Compound  Space group  System  Functional  Remark  Result
fcc cobalt  -  substitutional Sb dopant (Sb(Co)), substitution level 1/27  HSEsol  -  electronic DOS in a window of about ±0.4 eV centered on the Fermi energy 0.414 states/eV per atom; electron spin polarization in an energy window around EF -39.68 %; total spin magnetic moment of the cell 48.81 μB; maximum local spin moment 2.009 μB
Y5Si3  P63/mcm, #193  Al-on-Si substitution (Al(Si)), substitution level 1/12  PBEsol  -  electronic DOS in a window of about ±0.4 eV centered on the Fermi energy 0.721 states/eV per atom
Cr  Pm-3n  Pb substituting for Cr (14-fold site), 1 in 32  PBEsol  -  substitution energy E_sub 3.36 eV
Ba2NbIrO6  Fm-3m, #225  La-on-Ba substitution (La(Ba)), substitution level 1/6  PBEsol  -  computed widest band gap in the vicinity of the Fermi level 1.086 eV; computed HOMO-LUMO gap 0.000 eV
indium(III) sulfide  R-3c, #167  Y-on-In substitution (Y(In)), substitution level 1/12  r2SCAN  -  lattice parameter a 6.625 Å; c-axis lattice parameter 17.82 Å; average distance from the impurity site to the 6 nearest atoms 2.721 Å; relative change in volume per atom 1.226 %
CrClBr2  C2/m, #12  -  HLE17  -  computed band-gap energy 1.30 eV
VAu (100)  P21/m, #11  5.5 Å slab  LDA  -  work function 4.65 eV
Mo2RuTe4 (010)  P-1, #2  13.9 Å slab  r2SCAN  -  electron affinity χ 4.45 eV
Ag2F5  C2/c  (110) surface, 9.6 Å film  rev-vdW-DF2  -  electronic DOS in a window of about ±0.2 eV centered on the Fermi energy 0.272 states/eV per atom
Nb3CoBi  P21/m, #11  -  r²SCAN+rVV10  -  average volume per atom 18.4 A^3/atom
MnFe5PdNi3  P4mm, #99  -  WC  doubtful: it includes the strain energy of another functional's geometry  formation enthalpy 0.05 eV/atom
Sn3CdTe4  Cmmm, #65  -  PBEsol  -  density 6.820 g/cm³; average nearest-neighbor distance 3.072 Å; lattice parameter a 8.739 Å; unit cell dimension b 12.40 Å; c-axis lattice parameter 4.400 Å; avg. distance from Sn to its 6 NNs 3.119 Å
MnP-type vanadium monosulfide  -  -  LDA  -  computed band-gap energy 0.00 eV
PtGe2  -  (110) film, about 11 Å thick, with Pd for the outermost Pt  r2SCAN  -  electronic DOS in a window of about ±0.2 eV centered on the Fermi energy 0.302 states/eV per atom
MoPt3Pd3 (0001)  P63/m, #176  6.7 Å slab  vdW-DF-cx  -  electronic DOS in a window of about ±0.2 eV centered on the Fermi energy 0.840 states/eV per atom
InAl3B4As8  Cm, #8  C-on-As substitution (C(As)) (site 7 of 8), substitution level 1/24  r2SCAN  -  lattice parameter a 6.379 Å; unit cell dimension b 3.683 Å; c-axis lattice parameter 24.96 Å; mean dopant–nearest-neighbour distance 1.566 Å; relative change in volume per atom -3.173 %